CoNi2Si6 in #71 ((001) in-plane biaxial strain of +1.5%, no out-of-plane cell relaxation) was studied in DFT-PBEsol, where its density of states at the Fermi level equals 0.157 states/eV per atom and its mean in-plane stress, positive in tension equals 5.434 GPa.

Within AM05, MgCoAu in #38 (at 5 GPa) is found to have a density of states at the Fermi level of 0.838 states/eV per atom, a spin polarisation near the Fermi level of -57.19 % and a largest spin moment on one atom of 1.524 μB.

Within LDA (VWN), PdPbBi in #107 (+1% isotropic strain within the (001) plane) is found to have a density of states at the Fermi level of 0.431 states/eV per atom and a mean Fermi velocity of 8.512 10⁵ m/s.

Within DFT-PBEsol, SrZrSi2 in #38 is found to have a density of states at the Fermi level of 0.517 states/eV per atom, a mean Fermi velocity of 3.983 10⁵ m/s, a shear modulus (Hill average) of 42.98 GPa, a Young's modulus (Hill average) of 104.3 GPa, a Poisson's ratio (Hill average) of 0.214 and a longitudinal speed of sound in a polycrystal of 5.146 km/s.

NbMoSe3S in #156 was studied in DFT (LDA), where its density of states at the Fermi level equals 0.514 states/eV per atom.

Within DFT-PBE, TaV2 Laves phase in #227 is found to have a density of states at the Fermi level of 1.919 states/eV per atom.

NiCu in #65 was studied in rSCAN, where its density of states at the Fermi level equals 0.743 states/eV per atom and its mean Fermi velocity equals 3.792 10⁵ m/s.

ZrTiH4 in #12 was studied in TPSS, where its density of states at the Fermi level equals 0.299 states/eV per atom.

Within DFT-PBEsol, Mn2FeCo in #123 (remark: doubtful) is found to have a density of states at the Fermi level of 0.887 states/eV per atom.

Within DFT-PBEsol, Ti2Fe4SnC in P4/mmm (at 5 GPa) is found to have a density of states at the Fermi level of 0.193 states/eV per atom.

Bi7Br3 in #12 (in the unit cell of Sb7Br3) was studied in PBE+D3(BJ) (remark: doubtful), where its density of states at the Fermi level equals 0.439 states/eV per atom.

KLaRuO4 in #107 (+1.5% isotropic strain within the (001) plane) was studied in DFT-PBEsol, where its density of states at the Fermi level equals 0.627 states/eV per atom, its energy relative to the unstrained cell equals 5.571 meV/atom and its mean in-plane stress, positive in tension equals 4.614 GPa.

Within DFT (LDA), Ni2GeSi in #11 is found to have a density of states at the Fermi level of 0.269 states/eV per atom.

Within PW91, CePd2Si2 in I4/mmm (-2.4% biaxial strain in the (001) plane) is found to have a density of states at the Fermi level of 1.280 states/eV per atom.

Within DFT-PBE, tantalum carbide (TaC) in #194 (at 10 GPa) is found to have a density of states at the Fermi level of 0.312 states/eV per atom and a mean Fermi velocity of 6.361 10⁵ m/s.

CdGeSe2 in I4/mcm was studied in r2SCAN+rVV10, where its density of states at the Fermi level equals 0.414 states/eV per atom.

Within LDA (VWN), MnCo in #123 (-2% isotropic strain within the (110) plane) is found to have a density of states at the Fermi level of 1.353 states/eV per atom, a mean Fermi velocity of 3.139 10⁵ m/s, a spin polarisation near the Fermi level of 8.04 % and a largest spin moment on one atom of 0.510 μB.

WReS2Se2 in #187 (at 6 GPa) was studied in DFT-PBEsol (remark: doubtful), where its density of states at the Fermi level equals 0.651 states/eV per atom.

Within r2SCAN+rVV10, ScGe2InTe5 in #156 (+1% isotropic strain within the (0001) plane) is found to have a density of states at the Fermi level of 0.066 states/eV per atom.

L12 Pt3In in #221 was studied in DFT-PBEsol, where its density of states at the Fermi level equals 0.808 states/eV per atom, its mean Fermi velocity equals 3.844 10⁵ m/s, its shear modulus (Hill average) equals 76.37 GPa, its Young's modulus (Hill average) equals 206.2 GPa, its elastic constant C11 equals 300.3 GPa and its elastic constant C12 equals 194.2 GPa.

LaTiY2O6 in P3m1 was studied in DFT-PBE, where its density of states at the Fermi level equals 0.251 states/eV per atom, its spin polarisation near the Fermi level equals 100 % and its largest spin moment on one atom equals 0.866 μB.

fluorite-type cobalt disilicide in #225 was studied in DFT (r2SCAN), where its density of states at the Fermi level equals 0.324 states/eV per atom and its mean Fermi velocity equals 7.894 10⁵ m/s.

Within WC, TaMoW2CN3 in #156 is found to have a density of states at the Fermi level of 0.310 states/eV per atom.

Within DFT-PBEsol, hexagonal GdCu5 is found to have a density of states at the Fermi level of 0.618 states/eV per atom, a spin polarisation near the Fermi level of 7.81 % and a largest spin moment on one atom of 6.955 μB.